Simulation summary

a model fitted to full electron-phonon transport (PBEsol, on bands fitted to HSE06's, with spin-orbit coupling) gives chalcopyrite magnesium germanium arsenide a highest direction-averaged hole power factor (PF), modeled by a fit to full matrix elements of 13 μW/(cm K²). a model fitted to full electron-phonon transport (PBEsol, on bands fitted to HSE06's) gives 2H-molybdenum disulfide a highest direction-averaged hole power factor (PF), modeled by a fit to full matrix elements of 22 μW/(cm K²). a model fitted to full electron-phonon transport (PBEsol, on bands fitted to HSE06's) gives CaAl2P2 (P6_3/mmc) a highest direction-averaged hole power factor (PF), modeled by a fit to full matrix elements of 8.3 μW/(cm K²) and an n-type PF_max (averaged over directions, model fitted to full electron-phonon matrix elements) of 23 μW/(cm K²). a model fitted to full electron-phonon transport (PBEsol, on bands fitted to HSE06's, with spin-orbit coupling) predicts that Sr3CaS4 (Cmmm) has a highest direction-averaged hole power factor (PF), modeled by a fit to full matrix elements of 3.9 μW/(cm K²). a model fitted to full electron-phonon transport (PBEsol, on bands fitted to HSE06's, with spin-orbit coupling) gives ReAlGe (P4/nmm) (carriers: holes) a highest direction-averaged hole power factor (PF), modeled by a fit to full matrix elements of 17 μW/(cm K²). a model fitted to full electron-phonon transport (PBEsol, on bands fitted to HSE06's, with spin-orbit coupling) gives chalcopyrite BeSnAs2 a highest direction-averaged hole power factor (PF), modeled by a fit to full matrix elements of 21 μW/(cm K²). a model fitted to full electron-phonon transport (PBEsol, on bands fitted to HSE06's, with spin-orbit coupling) predicts that Al5As3Se3 (Cm) (carriers: both) (remark: not converged) has a highest direction-averaged hole power factor (PF), modeled by a fit to full matrix elements of 3.5 μW/(cm K²). a model fitted to full electron-phonon transport (PBEsol, on bands fitted to HSE06's, with spin-orbit coupling) predicts that chalcopyrite MgSnP2 (carriers: holes) has a highest direction-averaged hole power factor (PF), modeled by a fit to full matrix elements of 12 μW/(cm K²). a model fitted to full electron-phonon transport (PBEsol, on bands fitted to HSE06's, with spin-orbit coupling) predicts that zinc-blende AlAs (F-43m) has a highest direction-averaged hole power factor (PF), modeled by a fit to full matrix elements of 17 μW/(cm K²). a model fitted to full electron-phonon transport (PBEsol, on bands fitted to HSE06's) predicts that ilmenite-type LiNbO3 (R-3) has a highest direction-averaged hole power factor (PF), modeled by a fit to full matrix elements of 16 μW/(cm K²). a model fitted to full electron-phonon transport (PBEsol, on bands fitted to HSE06's, with spin-orbit coupling) gives Sb4Se3S3 (P2_1/m) a highest direction-averaged hole power factor (PF), modeled by a fit to full matrix elements of 3.6 μW/(cm K²). a model fitted to full electron-phonon transport (PBEsol, on bands fitted to HSE06's, with spin-orbit coupling) predicts that magnesium indium sulfide (MgIn2S4) (Fd-3m) has a highest direction-averaged hole power factor (PF), modeled by a fit to full matrix elements of 11 μW/(cm K²). a model fitted to full electron-phonon transport (PBEsol, on bands fitted to HSE06's) predicts that Mg2VN3 (Cmc21) has a highest direction-averaged hole power factor (PF), modeled by a fit to full matrix elements of 16 μW/(cm K²). a model fitted to full electron-phonon transport (PBEsol, on bands fitted to HSE06's, with spin-orbit coupling) predicts that geikielite (MgTiO3) (R-3) has a highest direction-averaged hole power factor (PF), modeled by a fit to full matrix elements of 10 μW/(cm K²). a model fitted to full electron-phonon transport (PBEsol, on bands fitted to HSE06's) predicts that magnesium tetraphosphide (MgP4) (P2_1/c) has a highest direction-averaged hole power factor (PF), modeled by a fit to full matrix elements of 8.0 μW/(cm K²) and an n-type PF_max (averaged over directions, model fitted to full electron-phonon matrix elements) of 11 μW/(cm K²). a model fitted to full electron-phonon transport (PBEsol, on bands fitted to HSE06's, with spin-orbit coupling) gives AgAl3As2Se2 (P-4m2) a highest direction-averaged hole power factor (PF), modeled by a fit to full matrix elements of 7.8 μW/(cm K²). a model fitted to full electron-phonon transport (PBEsol, on bands fitted to HSE06's, with spin-orbit coupling) predicts that defect chalcopyrite CdGa2Se4 (I-4) has a highest direction-averaged hole power factor (PF), modeled by a fit to full matrix elements of 5.2 μW/(cm K²). a model fitted to full electron-phonon transport (PBEsol, on bands fitted to HSE06's, with spin-orbit coupling) gives cobalt sulfarsenide (CoAsS) (P2_13) a highest direction-averaged hole power factor (PF), modeled by a fit to full matrix elements of 61 μW/(cm K²) and an n-type PF_max (averaged over directions, model fitted to full electron-phonon matrix elements) of 27 μW/(cm K²). a model fitted to full electron-phonon transport (PBEsol, on bands fitted to HSE06's, with spin-orbit coupling) predicts that Cd3BeS4 (I-42m) has a highest direction-averaged hole power factor (PF), modeled by a fit to full matrix elements of 8.1 μW/(cm K²). a model fitted to full electron-phonon transport (PBEsol, on bands fitted to HSE06's, with spin-orbit coupling) predicts that Ba2SnSe2S2 (Ama2) has a highest direction-averaged hole power factor (PF), modeled by a fit to full matrix elements of 3.9 μW/(cm K²) and an n-type PF_max (averaged over directions, model fitted to full electron-phonon matrix elements) of 1.8 μW/(cm K²). a model fitted to full electron-phonon transport (PBEsol, on bands fitted to HSE06's) gives ZnAl2GeN4 (I-42m) a highest direction-averaged hole power factor (PF), modeled by a fit to full matrix elements of 30 μW/(cm K²) and an n-type PF_max (averaged over directions, model fitted to full electron-phonon matrix elements) of 17 μW/(cm K²). a model fitted to full electron-phonon transport (PBEsol, on bands fitted to HSE06's) predicts that Cs3TmS3 (C2/m) has a highest direction-averaged hole power factor (PF), modeled by a fit to full matrix elements of 1.0 μW/(cm K²). a model fitted to full electron-phonon transport (PBEsol, on bands fitted to HSE06's, with spin-orbit coupling) predicts that AgPN2 (I-42d) has a highest direction-averaged hole power factor (PF), modeled by a fit to full matrix elements of 15 μW/(cm K²). a model fitted to full electron-phonon transport (PBEsol, on bands fitted to HSE06's, with spin-orbit coupling) gives Cd3BeTe4 (P-43m) a highest direction-averaged hole power factor (PF), modeled by a fit to full matrix elements of 13 μW/(cm K²). a model fitted to full electron-phonon transport (PBEsol, on bands fitted to HSE06's) gives In3AlO6 (R-3) (remark: not converged) a highest direction-averaged hole power factor (PF), modeled by a fit to full matrix elements of 8.4 μW/(cm K²). a model fitted to full electron-phonon transport (PBEsol, on bands fitted to HSE06's) predicts that realgar (tetraarsenic tetrasulfide) (P2_1/c) has a highest direction-averaged hole power factor (PF), modeled by a fit to full matrix elements of 6.8 μW/(cm K²). a model fitted to full electron-phonon transport (PBEsol, on bands fitted to HSE06's, with spin-orbit coupling) gives defect chalcopyrite zinc gallium telluride a highest direction-averaged hole power factor (PF), modeled by a fit to full matrix elements of 14 μW/(cm K²). a model fitted to full electron-phonon transport (PBEsol, on bands fitted to HSE06's, with spin-orbit coupling) predicts that Ag4HfTe4 (I-42m) has a highest direction-averaged hole power factor (PF), modeled by a fit to full matrix elements of 16 μW/(cm K²). a model fitted to full electron-phonon transport (PBEsol, on bands fitted to HSE06's, with spin-orbit coupling) predicts that Cd2SeS (P3m1) has a highest direction-averaged hole power factor (PF), modeled by a fit to full matrix elements of 4.5 μW/(cm K²). a model fitted to full electron-phonon transport (PBEsol, on bands fitted to HSE06's, with spin-orbit coupling) predicts that zinc aluminum telluride (ZnAl2Te4) (I-4) (carriers: holes) has a highest direction-averaged hole power factor (PF), modeled by a fit to full matrix elements of 12 μW/(cm K²). a model fitted to full electron-phonon transport (PBEsol, on bands fitted to HSE06's) predicts that strontium zinc oxide (SrZnO2) (Pnma) has a highest direction-averaged hole power factor (PF), modeled by a fit to full matrix elements of 4.2 μW/(cm K²) and an n-type PF_max (averaged over directions, model fitted to full electron-phonon matrix elements) of 2.5 μW/(cm K²). a model fitted to full electron-phonon transport (PBEsol, on bands fitted to HSE06's, with spin-orbit coupling) predicts that ZnBeO2 (I-42d) (remark: not converged) has a highest direction-averaged hole power factor (PF), modeled by a fit to full matrix elements of 6.7 μW/(cm K²).